scheelite-type CaZnF₄, neutral vacancy on the Zn sublattice, 24-atom cell by GGA-PBE => total spin magnetic moment of the cell 2 Bohr magnetons, highest spin magnetic moment among all atomic sites 0.183 Bohr magnetons
VCoCuAl (space group P4mm) by GGA-PBE => net magnetic moment μ 0.13 μB per atom
MgSn3O4 (space group Pmm2) by LDA => formation energy from the elements -1.77 eV/atom
rhombohedral Ga₃Bi₃Al₂O₁₂ (space group R3, no. 146) by GGA-PBE => volume 13.5 Å3/atom